{"compound": "Pt3SSe5", "space_group": "R3", "method": "SCAN+rVV10", "average volume per atom [Å^3/atom]": 20.9}
{"compound": "Zr2TaSiC4", "space_group": "P3m1, #156", "system": "P = 4.5 GPa", "method": "r2SCAN", "average volume per atom [Å^3/atom]": 13.9}
{"compound": "barium oxide Ba2O", "space_group": "P4/nmm, #129", "method": "r2SCAN", "average volume per atom [Å^3/atom]": 41.7}
{"compound": "ordered Mg0.5Zn0.5Sc", "space_group": "Cmmm, #65", "method": "HSE06", "average volume per atom [Å^3/atom]": 21.2}